First-principles data

added gallium atom in amorphous SiO2 with OH/Si = 1/6, charge 0, mean over cells' lowest sites by DD-PBE0 on r²SCAN geometries (remark: not checked against measurements; the glass is a bond-switching model) -> solution energy referenced to the isolated Ga atom -0.76 eV
NiSi2 (space group Fm-3m), rhodium atom occupying a nickel lattice site (RhNi) by RPBE on r²SCAN geometries (remark: not checked against measurements) -> Rh impurity formation energy, referenced to bulk Rh and bulk Ni -0.62 eV